Compound; Space group; System; Method; Remark; Result
PdPtSb2; P-3m1; neutral H interstitial, 36-atom cell; PBEsol; -; DOS within ~0.4 eV of EF 0.485 states/eV per atom
CaRh2GaGe; P4/nmm; (100) surface, 8.3 Å film; r2SCAN; -; "⟨dNN⟩ 2.557 Å; z_max − z_min of the slab's atomic positions 6.346 Å; closest atom–atom distance 2.396 Å"
ordered Mg0.125Cd0.375Hg0.5Te; Pm; neutral V_Te defect (site 6 of 8), 32-site supercell, all Δμ = 0 relative to the elemental phases; r2SCAN+rVV10; -; ΔEf 2.20 eV
ordered ZnS0.6Se0.4 (010) surface; Imm2; 9.7 Å thin film; LDA; -; ionization potential (IP) 5.95 eV
cesium barium cadmium selenide (Cs2BaCd2Se4); C2/m; S_Se defect (3-fold site), 1 out of 12; r2SCAN+D4; -; "calculated largest gap near EF 1.924 eV; calculated E_gap (HOMO-LUMO) 1.924 eV"
tungsten molybdenum chromium nitride (WMo2CrN4); P-6m2; (11-20) facet, 7.0 Å thin film; BEEF-vdW; -; electron work function 4.63 eV
Cu2CoPbSe4; Fmm2; -; HSE06; -; total magnetic moment per atom 0.34 Bohr magnetons per atom
ordered Hg0.5Zn0.5S; R3m; neutral V_S defect (next to 1 Hg and 3 Zn), 28-atom host supercell; r2SCAN; -; "calculated largest gap near EF 1.195 eV; calculated E_gap (HOMO-LUMO) 1.195 eV"
VPtSe3Te; Pm; sheet, 2 monolayers; optB86b-vdW; -; total magnetic moment per atom 0.16 Bohr magnetons per atom
PtAg; R-3m; (10-11) surface, 9.6 Å film; HSE06; doubtful: it includes the strain energy of another functional's geometry; surface energy σ 1.24 J m-2
ordered CdSn0.5Si0.5P2 (100) surface; I-4; 8.6 Å thin film; HISS; -; calculated band-gap energy 1.66 eV
TiNbWRu intermetallic; Pmmm; neutral V_W defect, 32-site supercell, all Δμ = 0 relative to the elemental phases; PET-OMat-S (machine-learned potential); -; ΔEf 1.82 eV
Fe2PtPdSiGe; P4mm; -; SCAN+rVV10; -; total magnetic moment per atom 0.71 Bohr magnetons per atom
Cr3C2; Cmcm; Sb substituting for Cr (site 1 of 2), 1 in 18; AM05; doubtful: it includes the strain energy of another functional's geometry; substitution energy E_sub 6.11 eV
Ba2CuZn7 intermetallic; P-4m2; Ga_Zn defect (site 2 of 5), 14.3% Ga doping; HSE12s; -; DOS within ~0.4 eV of EF 0.526 states/eV per atom
zinc hafnium oxide (ZnHfO3); R-3; -; SevenNet-0 (machine-learned potential); -; compression modulus 155 GPa
sodium thallium aluminum fluoride (NaTl2AlF6); Fm-3m; Zn_Tl defect, 1 out of 8; HSE06; doubtful: the result may have an error that comes from the set-up or the analysis; doped-site bond distance d_avg, averaged over the 12 nearest neighbours 2.892 Å
TiAgZnIn intermetallic; P4mm; -; HSE06; -; calculated band-gap energy 0.00 eV
ordered WVS2.5Te1.5; Pm; neutral v_W defect (4-fold site), 24-site supercell, all Δμ = 0 relative to the elemental phases; r2SCAN; doubtful: it includes the strain energy of another functional's geometry; ΔEf 3.33 eV
Pt2Si3; P63/mmc; -; PBEsol; -; DOS within ~0.4 eV of EF 0.267 states/eV per atom
Ni4Co2AuIn3 intermetallic; Pm; -; PBEsol; -; V/N 15.1 Å3/atom
MgLaSn intermetallic; P4/nmm; neutral V_La defect, 24-atom host supercell; r2SCAN; -; DOS within ~0.4 eV of EF 0.592 states/eV per atom
thallium indium antimonide (TlInSb4); P6/mmm; neutral Sb_Tl defect, 36-site supercell, all Δμ = 0 relative to the elemental phases; MS2; doubtful: it includes the strain energy of another functional's geometry; ΔEf 0.92 eV
ordered Mg0.25Cd0.75S0.5Te0.5; Cm; -; r2SCAN; doubtful; harmonic average of the effective mass of holes over crystal directions 0.335 mₑ